DFT results

TeSe3O in P1, uniaxially strained by +4.5% along [010]; DFT-PBEsol (remark: doubtful); electron band mass: 0.61 mₑ